DFT results

compound; space group; case; method; VBM depth below vacuum [eV]
ordered Si0.5Sn0.5(100) surface; Imm2; 6.3 Å layer with hydrogen surface passivation; LDA; 4.70
ordered Hf0.5Zr0.5O2(010) surface; Pmmn; d_slab = 3.5 Å; LDA; 6.33
chalcopyrite cadmium tin arsenide(110) surface; -; d_slab = 8.6 Å; r2SCAN; 5.17
MgZnO2; R-3m; (11-20) surface, 7.6 Å film; PBE+D3; 4.71